Si on C's site near the interface of SiO2 on 4H-SiC(1-100) (0.2 Å into the amorphous SiO2 from interface 2, at a site bonded to 1 O + 3 Si) was studied in r2SCAN (remark: one site in one model; its depth differs with its charge; the same calculation in HSE06 missed its lab check), where its E(+1/0) − E$_V$ in terms of the 4H-SiC valence band edge equals 0.33 eV.